First-principles data

DFT-HSE06 run on hexagonal ZrAl2 intermetallic in P6/mmm, No. 191, ε_[1-100] = -3%, uniaxial finished: calculated bandgap energy = 0.0 eV; vs experimental value: unstrained ZrAl2 (P63/mmc): band gap = 0 eV (a metal, no gap)
DFT-r2SCAN run on Bi2Te3-type In2Te3 in R-3m, -1.2% uniaxial strain along [0001] finished: calculated bandgap energy = 0.0 eV; vs experimental value: unstrained In2Te3 (F-43m): band gap = 1.0 eV (298 K)
DFT-HSE06 run on orthorhombic GeSi2 in Imma, No. 74 finished: calculated bandgap energy = 1.0 eV
DFT-HSE06 run on tetragonal Ca2ZnY intermetallic in P4mm, No. 99 finished: calculated bandgap energy = 0.0 eV
PBEsol+D3(BJ) run on stannite Cu2CdSnS4 in I-42m, No. 121, ε_[100] = +3.6%, uniaxial finished: calculated bandgap energy = 0.0 eV; vs experimental value: unstrained Cu2CdSnS4 (tetragonal, I-42m): band gap = 1.38 eV
DFT-HSE06 run on monoclinic ordered In1.5Al0.5NAs in Cm, No. 8, same cell size and shape as Ga3AlN2As2 finished: calculated bandgap energy = 0.0 eV
DFT-HSE06 run on Mg2InN in P63/mmc finished: calculated bandgap energy = 0.0 eV
DFT-PBEsol run on tetragonal BAl4As4Sb in I-4m2, No. 119, +3% [100]/[001] shear strain finished: calculated bandgap energy = 0.3 eV
DD-RSH-CAM run on orthorhombic calcium hafnium oxide CaHfO3 in Imma, No. 74 finished: calculated bandgap energy = 6.9 eV
DD-r2SCANH run on trigonal ordered Sc0.5In0.25Ga0.25N in P3m1, No. 156, ε_[0001] = +1.6%, uniaxial finished: calculated bandgap energy = 2.6 eV
HSE06+D3 run on orthorhombic C2N2 in Pbca, No. 61, at 1 GPa finished: calculated bandgap energy = 6.0 eV
DFT-HSE06 run on orthorhombic ordered Mg0.25Cd0.75Se0.25Te0.25S0.5 in Amm2, No. 38 finished: calculated bandgap energy = 1.7 eV
OFR2 run on tetragonal MgNb2Rh3 intermetallic in P4/mmm, No. 123 finished: calculated bandgap energy = 0.0 eV
DFT-r2SCAN run on tetragonal BeZnSnSiP4 in I-4, No. 82 finished: calculated bandgap energy = 1.1 eV
PBE0 run on hexagonal cadmium sulfide CdS in P63mc, No. 186, at 3 GPa finished: calculated bandgap energy = 2.9 eV; vs experimental value: CdS (zincblende, F-43m) at ambient pressure: band gap = 2.4 eV (300 K, direct)
DFT-HSE06 run on GaAl3P2Sb2 in P-4m2, +2% uniaxial strain along [001] finished: calculated bandgap energy = 1.4 eV